Nb2 Zr1 (#69); GGA-PBE; density of states at the Fermi level: 1.597 states/eV per atom; mean Fermi velocity: 3.991 10⁵ m/s
ordered Sn$_{0.25}$Si$_{0.25}$Ge$_{0.5}$ (#156); GGA-PBE; density of states at the Fermi level: 0.039 states/eV per atom
hexagonal argentous oxide, (10$\bar{1}$1) surface, 12.1 Å thick film; GGA-PBEsol; density of states at the Fermi level: 0.698 states/eV per atom
fluorite-type CoSi2 (Fm-3m); r²SCAN; density of states at the Fermi level: 0.321 states/eV per atom; mean Fermi velocity: 7.951 10⁵ m/s
NbSSe (P63mc); PBE+rVV10L; density of states at the Fermi level: 0.991 states/eV per atom
Ge1 Ni1 Pt1 Si1 (#31), (010) surface, 10.8 Å thick film; GGA-PBEsol; density of states at the Fermi level: 0.342 states/eV per atom
BaSi (Cmcm), (001) surface, 22.5 Å film; GGA-PBEsol; density of states at the Fermi level: 0.298 states/eV per atom
Pb1 Si9 (#160), (11$\bar{2}$0) surface, 4.0 Å thick film; GGA-PBE; density of states at the Fermi level: 0.239 states/eV per atom
ordered Ta$_{0.5}$Nb$_{0.5}$Se$_{4}$ (#89), (110) surface, 16.7 Å thick film; GGA-PBEsol; density of states at the Fermi level: 0.307 states/eV per atom
MnP-type NiSi (Pnma), (100) surface, 7.6 Å film; GGA-PBEsol; density of states at the Fermi level: 0.571 states/eV per atom
Co, (111) film, about 10 Å thick, with Pt for the outermost Co; vdW-DF; density of states at the Fermi level: 0.881 states/eV per atom; spin polarisation near the Fermi level: -65.99 %; largest spin moment on one atom: 1.725 μB
Nb1 Ta5 (#10), (100) surface, 5.7 Å thick film; GGA-PBEsol (remark: doubtful); density of states at the Fermi level: 1.178 states/eV per atom
tetragonal moly disilicide, (110) surface, 9.0 Å thick film; vdW-DF-C09; density of states at the Fermi level: 0.396 states/eV per atom
Se1 Te1 V1 (#164); LDA; density of states at the Fermi level: 0.769 states/eV per atom; spin polarisation near the Fermi level: 3.91 %; largest spin moment on one atom: 0.519 μB
S1 Sb1 Sc1 Te2 (#160), two-dimensional crystal, 2-layer stack; GGA-PBEsol; density of states at the Fermi level: 0.223 states/eV per atom
Ca1 Hf1 Si2 (#38), (010) surface, 8.0 Å thick film; LDA; density of states at the Fermi level: 0.681 states/eV per atom